Computed values

transition-state theory on rev-vdW-DF2//r2SCAN+rVV10 (no better than guessing on published processes) run on clean (100) face of TiN versus amorphous Si3N4 carrying 4.3 NH2 and 4.3 NH groups per square nanometer, initial uptake of (2,4-dimethylpentadienyl)(ethylcyclopentadienyl)ruthenium after the inhibitor aniline (100 Pa; a layer with a one-molecule gap in each cell wherever it stays), precursor pressure of 10 Pa (remark: this method missed its lab check on sticking probabilities; first steps on ideal surfaces, not a film's selectivity; one patch of a glass that a learned potential made; the limits are for a further step that takes 1 s or no time; the slab has a lower form; this approach missed its lab check on selectivity; uptake on Si3N4 may be too low; uptake on TiN(100) is rough) finished: lower limit of the base-10 logarithm of the rate of uptake on TiN(100) relative to that on Si3N4 at 150 °C = -40.1, upper limit of log10 of the uptake rate on TiN(100) over that on Si3N4 at 150 °C = -32.9